DFT results

formula & space group & method & remark & result & expt. \\
\hline
Cs2MnS2 & Ibam & r²SCAN+rVV10 & - & splitting between majority- and minority-spin CBMs 0.00 eV & - \\
ZnTaWO6 & Cmmm & r2SCAN meta-GGA & - & E_f -2.4 eV/atom & - \\
Al3NSO6 & R3m & r2SCAN meta-GGA & - & total magnetic moment per atom 0.0 Bohr magnetons per atom & - \\
ZrTiNi4Si4 & P4/mmm & r2SCAN meta-GGA & - & D_calc 6.12 g/cm^3; energy relative to the most stable decomposition products 41 meV/atom; crystal binding energy relative to isolated atoms 5.50 eV/atom; electronic density of states at the Fermi level N(E_F) 0.61 per eV per atom & - \\
YMn6AlGe5 & P-6m2 & r2SCAN meta-GGA & - & D_calc 6.80 g/cm^3; energy relative to the most stable decomposition products 48 meV/atom; crystal binding energy relative to isolated atoms 3.87 eV/atom; electronic density of states at the Fermi level N(E_F) 0.48 per eV per atom & - \\
CsSrBrCl2 & P4/mbm & r²SCAN+rVV10 & - & total magnetic moment per atom 0.0 Bohr magnetons per atom & - \\
BaPb2F6 & P-62m & HSEsol & - & theoretical VBM–CBM gap 4.3 eV & - \\
double perovskite Sr2CoOsO6 & I4/m & r2SCAN meta-GGA & - & maximum on-site magnetic moment 2.70 Bohr magnetons; saturation magnetisation μ_0M_s 0.00 T; magnitude of the spin polarization at the Fermi level 0.0 %; magnetic energy difference ΔE = E_other − E_FM (lowest-energy other order) -116 meV per magnetic atom & - \\
UNiAl & P-62m & r2SCAN meta-GGA & - & total magnetic moment per atom 0.0 Bohr magnetons per atom & - \\
Os4PbB4 & P42/n & DFT (PBE) & - & bulk elastic modulus 240 GPa & - \\
NaTiH5 & P4/n & DFT (PBE) & - & E_f -0.2 eV/atom & - \\
SrCeN2 & I4_1/amd & r2SCAN meta-GGA & - & total magnetic moment per atom 0.0 Bohr magnetons per atom & - \\
LuPaIr2 & Amm2 & r2SCAN meta-GGA & - & D_calc 16.04 g/cm^3; energy relative to the most stable decomposition products 17 meV/atom; crystal binding energy relative to isolated atoms 7.23 eV/atom; electronic density of states at the Fermi level N(E_F) 0.80 per eV per atom & - \\
Ba4ZnTiOs2O12 & R-3m & r²SCAN+U & - & volume per atom 13 Å³/atom & - \\
double perovskite Ba2MgWO6 & - & HSE06 hybrid DFT & - & theoretical VBM–CBM gap 4.3 eV & - \\
Tl5BrF4 & P4 & r²SCAN+rVV10 & - & volume per atom 23 Å³/atom & - \\
CsRb2Au3Bi2 & R-3m & r²SCAN+rVV10 & - & D_calc 8.03 g/cm^3; energy relative to the most stable decomposition products -14 meV/atom; crystal binding energy relative to isolated atoms 2.81 eV/atom & - \\
YPtIn4 & Cmcm & r2SCAN meta-GGA & - & rigidity modulus 31.9 GPa; Young's modulus (Y) 85 GPa & - \\
FePO4 & C222 & r2SCAN meta-GGA & - & E_f -2.1 eV/atom & FePO4 (phase not stated): formation enthalpy -299.6 kcal/mol, or -2.165 eV/atom (298 K) \\
SrFeGe2O6 & C2/c & r²SCAN+U & - & volume per atom 13 Å³/atom & - \\
TbHg3 & P6_3/mmc & DFT (PBE) & - & E_f -0.4 eV/atom & - \\
Tl3ErBr6 & C2 & HSE06 hybrid DFT & 4f levels left out & theoretical VBM–CBM gap 3.8 eV & - \\
Tb3Pd4Ge4 & Immm & DFT (PBE) & 4f moments left out & total magnetic moment per atom 0.0 Bohr magnetons per atom & - \\
Ti2MoSi2 & P4/mbm & r2SCAN meta-GGA & - & D_calc 5.58 g/cm^3; energy relative to the most stable decomposition products -24 meV/atom; crystal binding energy relative to isolated atoms 5.62 eV/atom; electronic density of states at the Fermi level N(E_F) 0.33 per eV per atom & - \\